Computed values

## neltnerite (CaMn6SiO12)
r²SCAN+U results
shear modulus G: 63 GPa
modulus of elasticity in tension: 169 GPa